L10 NiZn by PBE => mass per unit volume 8.53 g cm⁻³, E_hull (compound itself excluded from the hull) -80 meV atom⁻¹, cohesive energy Ec 3.18 eV per atom, DOS(EF) 0.30 per eV per atom
Ir₃P₂ in P4/nmm, tetragonal by r²SCAN => mass per unit volume 12.96 g cm⁻³, E_hull (compound itself excluded from the hull) 180 meV atom⁻¹, cohesive energy Ec 5.99 eV per atom, DOS(EF) 0.38 per eV per atom
Cu₂TiF₆ in P-31m, trigonal by r2SCAN+rVV10 => mass per unit volume 4.61 g cm⁻³, E_hull (compound itself excluded from the hull) 110 meV atom⁻¹, cohesive energy Ec 4.61 eV per atom
TlCaCl₃ in Cmcm, orthorhombic by r2SCAN+rVV10 => mass per unit volume 4.22 g cm⁻³, E_hull (compound itself excluded from the hull) -19 meV atom⁻¹, cohesive energy Ec 3.89 eV per atom; vs observed: TlCaCl3 (phase not stated): density = 3.77 g/cm³
Zn4SiTe6 in C222 by r2SCAN+rVV10 => mass per unit volume 5.48 g cm⁻³, E_hull (compound itself excluded from the hull) 15 meV atom⁻¹, cohesive energy Ec 2.81 eV per atom
KSbO3-type KBiO₃ by r²SCAN => mass per unit volume 5.83 g cm⁻³, E_hull (compound itself excluded from the hull) 6 meV atom⁻¹, cohesive energy Ec 3.61 eV per atom
PbZrF₆ in Cmme, orthorhombic by r²SCAN => mass per unit volume 6.07 g cm⁻³, E_hull (compound itself excluded from the hull) -17 meV atom⁻¹, cohesive energy Ec 5.25 eV per atom; vs observed: density = 5.9 g/cm³
AlHF₂ in P-1, triclinic by r²SCAN => mass per unit volume 2.70 g cm⁻³, E_hull (compound itself excluded from the hull) 30 meV atom⁻¹, cohesive energy Ec 4.49 eV per atom
BaTaN₂ in P4/nmm, tetragonal by PBE => mass per unit volume 8.28 g cm⁻³, E_hull (compound itself excluded from the hull) 132 meV atom⁻¹, cohesive energy Ec 6.12 eV per atom, DOS(EF) 0.60 per eV per atom
BaScCu₈ in R-3m, rhombohedral, spin-restricted by r²SCAN => mass per unit volume 6.60 g cm⁻³, cohesive energy Ec 3.75 eV per atom, DOS(EF) 0.593 per eV per atom
Pr₃ZnPO₄ in R-3m, rhombohedral by r²SCAN => mass per unit volume 6.37 g cm⁻³, E_hull (compound itself excluded from the hull) 6 meV atom⁻¹
ReTeS in F-43m by r²SCAN => mass per unit volume 8.83 g cm⁻³, cohesive energy Ec 4.64 eV per atom
Sc₂MgZrAs₄ in R3m, rhombohedral by r²SCAN => mass per unit volume 5.06 g cm⁻³, E_hull (compound itself excluded from the hull) 40 meV atom⁻¹, cohesive energy Ec 4.64 eV per atom, DOS(EF) 0.19 per eV per atom
Cs₃TlV₂O₆F₂ in P-3m1, trigonal by r²SCAN => mass per unit volume 4.66 g cm⁻³, E_hull (compound itself excluded from the hull) 8 meV atom⁻¹, cohesive energy Ec 4.79 eV per atom
HfNBr in Pmmn, orthorhombic by r2SCAN+D4 => mass per unit volume 7.05 g cm⁻³, E_hull (compound itself excluded from the hull) 11 meV atom⁻¹
L21-Ni₂TiAl by r²SCAN => mass per unit volume 6.39 g cm⁻³, E_hull (compound itself excluded from the hull) -53 meV atom⁻¹, cohesive energy Ec 5.03 eV per atom, DOS(EF) 0.83 per eV per atom; vs observed: density = 6.38 g/cm³ (DO3)
Li₄BaNi in P4/nbm, tetragonal by r²SCAN => mass per unit volume 2.55 g cm⁻³, E_hull (compound itself excluded from the hull) 149 meV atom⁻¹, cohesive energy Ec 2.02 eV per atom, DOS(EF) 0.48 per eV per atom
BaTa2O6 in P4/mmm by r2SCAN+rVV10 => mass per unit volume 7.82 g cm⁻³, cohesive energy Ec 7.27 eV per atom; vs observed: BaTa2O6 (hexagonal, P6/mmm): density = 7.65 g/cm³ (experimental density)
BaAu2 in P6/mmm by PBE => mass per unit volume 10.10 g cm⁻³, cohesive energy Ec 3.42 eV per atom, DOS(EF) 0.32 per eV per atom
RhPb in Pm-3m, cubic by r2SCAN+rVV10 => mass per unit volume 13.97 g cm⁻³, E_hull (compound itself excluded from the hull) 209 meV atom⁻¹, cohesive energy Ec 4.39 eV per atom, DOS(EF) 1.03 per eV per atom
BiBO3 in P21/c by r²SCAN => mass per unit volume 7.00 g cm⁻³, E_hull (compound itself excluded from the hull) 53 meV atom⁻¹, cohesive energy Ec 5.33 eV per atom
La₂Rh₂Ga in Cmce, orthorhombic by r²SCAN => mass per unit volume 8.33 g cm⁻³, E_hull (compound itself excluded from the hull) 21 meV atom⁻¹, cohesive energy Ec 5.15 eV per atom, DOS(EF) 0.83 per eV per atom
Ga2HfI6 in P21/c by r2SCAN+rVV10 => mass per unit volume 5.45 g cm⁻³, E_hull (compound itself excluded from the hull) 14 meV atom⁻¹, cohesive energy Ec 3.11 eV per atom
WAs in P4/nmm, tetragonal by PBE => mass per unit volume 13.45 g cm⁻³, cohesive energy Ec 5.56 eV per atom, DOS(EF) 0.47 per eV per atom
MgCu2-type TbAl₂ by BEEF-vdW => mass per unit volume 5.80 g cm⁻³, DOS(EF) 0.80 per eV per atom; vs observed: density = 5.807 g/cm³ (X-ray density)
K₆Gd₄O₉ in P2/m, monoclinic by r²SCAN => mass per unit volume 4.89 g cm⁻³, E_hull (compound itself excluded from the hull) 40 meV atom⁻¹, cohesive energy Ec 5.06 eV per atom
Y₃S₂F₅ in R-3m, rhombohedral by r²SCAN => mass per unit volume 4.02 g cm⁻³, E_hull (compound itself excluded from the hull) 49 meV atom⁻¹, cohesive energy Ec 6.02 eV per atom
KAgThCl₆ in P-3, trigonal by r2SCAN+rVV10 => mass per unit volume 4.46 g cm⁻³, E_hull (compound itself excluded from the hull) -21 meV atom⁻¹, cohesive energy Ec 4.16 eV per atom
Cs₂PaF₇ in C2/c, monoclinic by r²SCAN => mass per unit volume 5.67 g cm⁻³, E_hull (compound itself excluded from the hull) -39 meV atom⁻¹, cohesive energy Ec 5.16 eV per atom
La₄NiN in C2/m, monoclinic by r²SCAN => mass per unit volume 6.58 g cm⁻³, E_hull (compound itself excluded from the hull) 60 meV atom⁻¹, cohesive energy Ec 4.77 eV per atom, DOS(EF) 0.93 per eV per atom
TaGa4 in Im-3m by r²SCAN => mass per unit volume 7.03 g cm⁻³, E_hull (compound itself excluded from the hull) 197 meV atom⁻¹, cohesive energy Ec 3.83 eV per atom, DOS(EF) 0.69 per eV per atom
O1-LiTiS₂ by r2SCAN+rVV10 => mass per unit volume 3.11 g cm⁻³, E_hull (compound itself excluded from the hull) -37 meV atom⁻¹, cohesive energy Ec 4.82 eV per atom, DOS(EF) 0.33 per eV per atom